Computed values

Q: What does HSE06 + transition-state theory with r2SCAN prefactors give for an O vacancy holding two H in amorphous In-Zn oxide (In:Zn = 1:1) (mean over sites) (remark: a learned potential made the glass; not checked against measurements; a larger cell would probably lower r2SCAN's barrier at most sites)?
A: The log10(Γ/s⁻¹) of the minimum-barrier 2 H(metal) → H2 transition, q = 0, T = 100 °C is -3.4, the log10(Γ/s⁻¹) of the minimum-barrier 2 H(metal) → H2 transition, q = 0, T = 250 °C is 1.2 and the log10(Γ/s⁻¹) of the minimum-barrier 2 H(metal) → H2 transition, q = 0, T = 400 °C is 3.8.

Task: estimate the HISS + transition-state theory with r2SCAN prefactors result for V_O in a-Ga-Zn-O (Ga:Zn = 1:5) (average over sites) (remark: a learned potential made the glass; not checked against measurements; in r2SCAN it would probably ionise first at most sites; a larger cell would probably lower r2SCAN's barrier at most sites).
Answer: common logarithm of the vacancy jump frequency in s⁻¹ over the lowest barrier, charge state 0, at 100 °C -12.6, common logarithm of the vacancy jump frequency in s⁻¹ over the lowest barrier, charge state 0, at 250 °C -5.0 and common logarithm of the vacancy jump frequency in s⁻¹ over the lowest barrier, charge state 0, at 400 °C -0.8

Q: What does r2SCAN + transition-state theory give for an O vacancy holding two H in amorphous InGaZnO4 of low density (5.24 g/cm³) (mean over sites) (remark: a learned potential made the glass; not checked against measurements)?
A: The log10 hop frequency per second over the lowest barrier taking two H bonded to metals to one H bonded to a metal plus a hydroxyl, charge 0, 100 °C is -6.8, the log10 hop frequency per second over the lowest barrier taking two H bonded to metals to one H bonded to a metal plus a hydroxyl, charge 0, 250 °C is -1.1 and the log10 hop frequency per second over the lowest barrier taking two H bonded to metals to one H bonded to a metal plus a hydroxyl, charge 0, 400 °C is 2.2.

Q: What does HSE06 (relaxed in HSE06) + transition-state theory with r2SCAN prefactors give for an O vacancy holding two H in amorphous In-Ga-Zn oxide (In:Ga:Zn = 2:3:1) (mean over sites) (remark: a learned potential made the glass; not checked against measurements; in r2SCAN it would probably ionise first at some sites; a larger cell would probably lower r2SCAN's barrier at some sites)?
A: The log10(Γ/s⁻¹) of the minimum-barrier 2 H(metal) → H2 transition, q = 0, T = 100 °C is -4.7, the log10(Γ/s⁻¹) of the minimum-barrier 2 H(metal) → H2 transition, q = 0, T = 250 °C is 0.5 and the log10(Γ/s⁻¹) of the minimum-barrier 2 H(metal) → H2 transition, q = 0, T = 400 °C is 3.4.